DFT results

Calculations on LaMn<sub>2</sub>C<sub>2</sub> (space group I4/mmm, tetragonal) with r2SCAN yield a DOS at E<sub>F</sub> of 0.47 per eV per atom. With r2SCAN, we obtain for the 193Ir Mössbauer spectrum of Ir<sub>2</sub>AuZn<sub>8</sub> (space group Cmmm, orthorhombic) an Ir isomer shift relative to Ir metal of 0.11 mm/s.